1. HgS3SbTl in P21/m: r²SCAN+rVV10 shifted to the HSE06 gap index of refraction at 29° to the a-axis for a wavelength of 589 nm 3.37, n(589 nm) at 28° from c 3.87, b-axis refractive index at 589 nm 4.57